Calculated properties

crystal & space group & system & method & remark & formation energy from the elements [eV per atom] \\
\hline
MgHgZn2TeSe3 & Cm, no. 8 & Cm-type order, 50% pairs of dissimilar atoms & r2SCAN meta-GGA & - & -0.8 \\
HfCrN & P4/nmm & - & DFT (PBEsol) & - & -1.2 \\
MgLi4P2 & P42/mnm, no. 136 & - & r2SCAN meta-GGA & - & -0.7 \\
AuIn5 & Cmmm & - & optB88-vdW & doubtful: it includes the strain energy of another functional's geometry & 0.0 \\
NbMoB2 & Amm2 & - & HSE06 hybrid DFT & doubtful: it includes the strain energy of another functional's geometry & -0.8 \\
Nb4Pb4BiSb3 & I4mm, no. 107 & - & r2SCAN meta-GGA & - & 0.2 \\
TiRu4Al3 & Cmmm & - & BEEF-vdW & doubtful: it includes the strain energy of another functional's geometry & -0.7 \\
Mg4LaGe3 & P4/mmm & - & PET-OMat-S (machine-learned potential) & - & -0.4 \\
Ag4Pt4Bi & I4/mmm, no. 139 & - & r²SCAN-L & doubtful: it includes the strain energy of another functional's geometry & 0.0 \\
ScIn6GaN8 & P3m1, no. 156 & - & SevenNet-0+D3(BJ) (machine-learned potential) & - & -0.3 \\
GaBNP & C2/m, no. 12 & - & rev-vdW-DF2 & - & -0.3 \\
VMoIr10 & Imm2 & - & PET-OMat-S (machine-learned potential) & - & -0.2 \\
Pt2NiSn & P4/mmm, no. 123 & - & MS1 & doubtful: it includes the strain energy of another functional's geometry & -0.4 \\
MgMnCoPt & F-43m, no. 216 & - & DFT-LDA & - & -0.1 \\
TaPd8 & I4/mmm & - & vdW-DF-C09 & - & -0.3 \\
Pb5CdSe3Te3 & P3m1 & - & MACE-MPA-0 (machine-learned potential) & - & -0.5 \\
Ge2Sn2TeSSe2 & Cm, no. 8 & - & SevenNet-l3i5 (machine-learned potential) & doubtful: it includes the strain energy of another functional's geometry & -0.3 \\
AlGa3Te6 & R-3, no. 148 & - & MACE-MPA-0 (machine-learned potential) & - & -0.2 \\
Ca4Zn2As2BiSb & Cm, no. 8 & - & PET-OMAD-S+D3(BJ) (machine-learned potential) & - & -0.9 \\
MnSi6 & Cmcm & - & r²SCAN+rVV10 & doubtful: it includes the strain energy of another functional's geometry & 0.4 \\
SrNiCuSi & P63mc & - & MACE-MPA-0 (machine-learned potential) & - & -0.4 \\
Ba8Cu3Au3Zn2 & Fmm2, no. 42 & Fmm2-type order, 25% pairs of dissimilar atoms & DFT (PBEsol) & - & -0.3 \\
In5CN4 & I4/m, no. 87 & - & PET-OMAD-S (machine-learned potential) & - & 0.4 \\
Sc3SbTe2 & C2/m, no. 12 & C2/m ordered phase & r2SCAN meta-GGA & - & -1.3 \\
PtSiS & Pca21 & - & DFT-LDA & doubtful: it includes the strain energy of another functional's geometry & -0.9 \\
Ir3Au & R-3m, no. 166 & - & r2SCAN meta-GGA & - & 0.2 \\
Ge2STe3 & P-3m1 & - & DFT-LDA & doubtful: it includes the strain energy of another functional's geometry & 0.0 \\
La2Rh3Hg & R-3m, no. 166 & - & DFT-LDA & doubtful: it includes the strain energy of another functional's geometry & -0.6 \\
AlSbSe & Cm, no. 8 & - & rev-vdW-DF2 & - & -0.5 \\
Ba2MgS2Br2 & I4/mmm, no. 139 & - & HSE06 hybrid DFT & - & -2.2 \\
Na2ScTiS4 & P2/m, no. 10 & - & optPBE-vdW & - & -1.7 \\
Mg4Pt3Cd & P4/mmm, no. 123 & - & AM05 & doubtful: it includes the strain energy of another functional's geometry & -0.6 \\